Simulation summary

| Crystal | Case | Functional | Remark | Result |
|---|---|---|---|---|
| substitutional Hf at the In site with added H near the interface between amorphous Al2O3 and bixbyite In2O3(001) | 3.7 Å deep in bixbyite-phase In2O3, relative to interface 1 | DFT-HSE06 | one site in one model; not checked against measurements | binding energy (positive if bound) relative to a free H atom (Fermi level at the VBM of bixbyite In2O3) 4.56 eV; binding energy (positive if bound) relative to a free H atom (Fermi level at mid-gap of bixbyite In2O3) 3.26 eV; binding energy (positive if bound) relative to a free H atom (Fermi level at the CBM of bixbyite In2O3) 1.96 eV |
| V_O with added H near the a-Al2O3/a-InGaZnO4 interface | 0.4 Å from interface 2 on the amorphous Al2O3 side | DFT-HSE06 | one site in one model; includes a wider rearrangement of the stack; not checked against measurements | binding energy (positive if bound) relative to a free H atom (charge +1 before and after) 3.65 eV |